{"formula": "Al7 As2 P1 Sb4", "sg": "R3m, no. 160", "case": "under 2 GPa pressure", "xc": "HSE06 hybrid DFT", "a-axis length [Å]": 4.149, "c lattice constant [Å]": 71.42, "density [g/cm^3]": 4.009, "average distance from each atom to its closest neighbor [Å]": 2.500, "shortest Al–X distance (X in the first shell) [Å]": 2.354, "maximum first-shell Al–neighbour separation r_max [Å]": 2.638}
{"formula": "Al2 Co1 Cu1 Rh2 Ti2", "sg": "P-4m2, no. 115", "xc": "PET-OMat-S (machine-learned potential)", "elastic tensor component C44 [GPa]": 92.79, "Poisson's ratio (Voigt–Reuss–Hill average)": 0.331, "vL (polycrystal) [km s⁻¹]": 5.888, "isotropic aggregate VS [km s⁻¹]": 2.963, "elastic-constant Debye temperature TD [K]": 412.3}
{"formula": "CSe2 (carbon diselenide)", "sg": "P4_2/mnm, no. 136", "xc": "HSE06+D3", "computed band gap [eV]": 3.25}
{"formula": "Fe2Ni5Zn", "sg": "I4/mmm", "xc": "HSE06 hybrid DFT", "DOS within ~0.2 eV of EF [states/eV per atom]": 0.375, "near-EF spin polarization [%]": -45.06, "largest single-site spin moment (m_max) [Bohr magnetons]": 3.200}
{"formula": "Ba1 Co2 Si1", "sg": "P6_3/mmc, no. 194", "case": "(0001) biaxial strain, ε∥ = -3.6%, ε⊥ = 0", "xc": "r2SCAN meta-GGA", "computed band gap [eV]": 0.00}
{"formula": "Al2 C2 Nb1 Zr3", "sg": "P3m1, no. 156", "xc": "TPSS", "DOS within ~0.4 eV of EF [states/eV per atom]": 0.393}
{"formula": "C8H4Cr2S8P2", "sg": "Cmce, no. 64", "xc": "rVV10", "remark": "doubtful", "directionally averaged hole effective mass (harmonic mean) [m_e]": 1.527}
{"formula": "Pt3 S4 Se4 Sn1", "sg": "P3m1, no. 156", "case": "under 0.5 GPa pressure", "xc": "r2SCAN+D3(BJ)", "remark": "doubtful: the gap is so narrow that the bands may be crossed or inverted", "computed minimum direct band gap [eV]": 0.898}
{"formula": "Ag2 Bi1 In4 Sb1 Se4", "sg": "C222, no. 21", "xc": "HSE06 hybrid DFT", "computed band gap [eV]": 0.00}
{"formula": "Bi1 Fe1 O6 Sr1 Ti1", "sg": "R3, no. 146", "xc": "HSE06 hybrid DFT", "remark": "not the ground state", "a-axis length [Å]": 5.575, "c lattice constant [Å]": 13.76, "density [g/cm^3]": 6.675, "average distance from each atom to its closest neighbor [Å]": 2.000}
{"formula": "Cu2 Fe1 Ga1 Se4", "sg": "I-42m, no. 121", "xc": "PBEsol+DMFT", "largest long-lived d-shell local moment in the paramagnetic state [Bohr magnetons]": 3.084, "largest instantaneous d-shell magnetic moment [Bohr magnetons]": 3.198}
{"formula": "Al1 Au1 O6 Ti2", "sg": "P4/mmm, no. 123", "case": "under 6 GPa pressure", "xc": "GGA-PBEsol", "computed band gap [eV]": 0.00}
{"formula": "Au1 Pd1 Sb4", "sg": "P4/mmm, no. 123", "xc": "GGA-PBEsol", "remark": "without LO-TO splitting", "maximum zone-center phonon frequency (no LO-TO splitting) [cm^-1]": 147}
{"formula": "ZrNbMo2Si2", "sg": "Pmn21", "xc": "PET-MAD-S 1.6 (machine-learned potential)", "lowest zone-center optical phonon frequency (negative if imaginary) [cm^-1]": 122.2}
{"formula": "cubic potassium hexabromotellurate", "case": "uniaxially strained by -1% along [001]", "xc": "HSE06 hybrid DFT", "density [g/cm^3]": 3.553, "average distance from each atom to its closest neighbor [Å]": 2.948, "shortest Br–X distance (X in the first shell) [Å]": 2.693, "maximum first-shell Br–neighbour separation r_max [Å]": 2.697, "mean strain normal to the load axis [%]": 0.320}
{"formula": "C3H12AlN", "sg": "R3m", "xc": "MVS", "remark": "doubtful", "directionally averaged hole effective mass (harmonic mean) [m_e]": 3.575}
{"formula": "Cu1 Mo1", "sg": "R-3m, no. 166", "xc": "SCAN", "remark": "doubtful: it includes the strain energy of another functional's geometry", "ΔHf [eV per atom]": 0.38}
{"formula": "K2Se5 (potassium pentaselenide)", "sg": "C2/m, no. 12", "xc": "HSE06 hybrid DFT", "computed minimum direct band gap [eV]": 1.924, "directionally averaged hole effective mass (harmonic mean) [m_e]": 0.502}
{"formula": "Pd2InPb3", "sg": "Fmm2", "xc": "PET-OMAD-S (machine-learned potential)", "ΔHf [eV per atom]": -0.25}
{"formula": "Ir5 Ru7", "sg": "P3m1, no. 156", "xc": "GGA-PBEsol", "density [g/cm^3]": 16.94, "average distance from each atom to its closest neighbor [Å]": 2.636, "a-axis length [Å]": 2.709, "c lattice constant [Å]": 25.73, "average Ru-site bond length (12 nearest neighbors) [Å]": 2.675}
{"formula": "C26H18N4Ni", "sg": "Cmc2_1, no. 36", "case": "under 6 GPa pressure", "xc": "r2SCAN meta-GGA", "directionally averaged hole effective mass (harmonic mean) [m_e]": 1.622}
{"formula": "CdI2-type hafnium diselenide", "xc": "r2SCAN+D3(BJ)", "average volume per atom [Å³/atom]": 25.1}
{"formula": "Co1 O3 Zr1", "sg": "R-3, no. 148", "xc": "r2SCAN meta-GGA", "electron effective mass m* [m_e]": 2.32}
{"formula": "Mo1 Te6 W2", "sg": "C2/m, no. 12", "xc": "r2SCAN+rVV10", "DOS within ~0.2 eV of EF [states/eV per atom]": 0.395}
{"formula": "Mg1 Zn5", "sg": "P-62m, no. 189", "case": "cell parameters taken from AuZn5", "xc": "GGA-PBEsol", "computed band gap [eV]": 0.00, "experiment": "unstrained Mg1 Zn5 (phase not stated): band gap = 0 eV (metallic, no gap)"}
{"formula": "As2 Ba2 Hg1", "sg": "Cmc2_1, no. 36", "xc": "GGA-PBEsol", "average volume per atom [Å³/atom]": 31.4}
{"formula": "Br6 Ga1 Rb1", "sg": "P1, no. 1", "xc": "SCAN", "computed minimum direct band gap [eV]": 2.569}
{"formula": "Co1 Fe5 Ni2", "sg": "I4/mmm, no. 139", "case": "(001) biaxial strain, ε = +2%", "xc": "GGA-PBEsol", "magnetic moment [Bohr magnetons per atom]": 1.93}
{"formula": "Au1 Pd3 Sc4", "sg": "Pm, no. 6", "xc": "MACE-MPA-0 (machine-learned potential)", "lowest zone-center optical phonon frequency (negative if imaginary) [cm^-1]": 62.86}
{"formula": "BaPb3S4", "sg": "P4/mmm", "xc": "DFT-LDA", "electron effective mass m* [m_e]": 0.16}
{"formula": "Hf3 N6 Nb1 Ta2", "sg": "P3m1, no. 156", "xc": "GGA-PBEsol", "DOS within ~0.4 eV of EF [states/eV per atom]": 0.286}
{"formula": "Ca1 Ni1 Si2", "sg": "P6_3/mmc, no. 194", "xc": "PET-OMat-S (machine-learned potential)", "lowest zone-center optical phonon frequency (negative if imaginary) [cm^-1]": 73.37}